Calculated properties

1. the gas-phase silylation IrCl3 + SiH2Cl2 → Ir(SiHCl2)Cl2 + HCl: ωB97X-D3(BJ) Ir-Si distance (new bond in the first product) 2.31 Å, Ir-Si Mayer bond order (new bond in the first product) 1.01, Hirshfeld charge on the Ir in the first product 0.17 e, H-Cl distance (new bond in the second product) 1.28 Å, H-Cl Mayer bond order (new bond in the second product) 0.99